Simulation summary

Q: What does PBEsol on r2SCAN geometries give for an extra Sb atom in amorphous Mo2C (relaxed from the largest voids, mean over sites) (remark: the same calculation in r2SCAN missed its lab check; a learned potential made the glass; other atoms move most in some hops; single hops understate the barrier to diffusion)?
A: The lowest barrier for a single hop is 1.82 eV and the E_sol at the TS of the minimum-barrier hop (vs. bulk Sb) is 3.19 eV.

Q: What does RPBE on r2SCAN geometries give for interstitial La in amorphous Ni₅₀Zr₅₀ (atom relaxed after insertion at the largest voids, unweighted mean over sites) (remark: the same calculation in r2SCAN missed its lab check; a learned potential made the glass; some hops end in hardly any well; other atoms move most in some hops; single hops understate the barrier to diffusion)?
A: The lowest barrier for a single hop is 1.36 eV.

Q: What does r2SCAN give for an extra Mg atom in amorphous Ru46W28N26 (relaxed from the largest voids, mean over sites) (remark: this method missed its lab check; a learned potential made the glass; the glass settled further at some sites; single hops understate the barrier to diffusion)?
A: The lowest barrier for a single hop is 1.30 eV and the E_sol at the TS of the minimum-barrier hop (vs. bulk Mg) is 0.68 eV.

Task: estimate the RPBE on r2SCAN geometries result for an extra Pd atom in amorphous Ta50C25N25 (relaxed from the largest voids, mean over sites) (remark: the same calculation in r2SCAN missed its lab check; a learned potential made the glass; the glass settled further at some sites; single hops understate the barrier to diffusion).
Answer: lowest barrier for a single hop 1.64 eV and E_sol at the TS of the minimum-barrier hop (vs. bulk Pd) 2.10 eV

Q: What does r2SCAN give for an extra P atom in amorphous W50Si20N30 (relaxed from the largest voids, mean over sites) (remark: this method missed its lab check; a learned potential made the glass; single hops understate the barrier to diffusion)?
A: The lowest barrier for a single hop is 1.40 eV and the E_sol at the TS of the minimum-barrier hop (vs. bulk P) is 1.55 eV.

Q: What does r2SCAN give for an extra Zn atom in amorphous Ta75Si25 (relaxed from the largest voids, mean over sites) (remark: this method missed its lab check; a learned potential made the glass; some hops don't start from their lowest state; single hops understate the barrier to diffusion)?
A: The lowest barrier for a single hop is 0.73 eV and the E_sol at the TS of the minimum-barrier hop (vs. bulk Zn) is 1.94 eV.

Q: What does PBEsol on r2SCAN geometries give for interstitial Ge in amorphous TaC (atom relaxed after insertion at the largest voids, unweighted mean over sites) (remark: the same calculation in r2SCAN missed its lab check; a learned potential made the glass; the glass settled further at some sites; some hops don't start from their lowest state; single hops understate the barrier to diffusion)?
A: The lowest barrier for a single hop is 1.56 eV.

Q: What does r2SCAN give for interstitial Na in amorphous Ru₈₀P₂₀ (atom relaxed after insertion at the largest voids, unweighted mean over sites) (remark: this method missed its lab check; a learned potential made the glass; other atoms move most in some hops; single hops understate the barrier to diffusion)?
A: The lowest barrier for a single hop is 2.01 eV.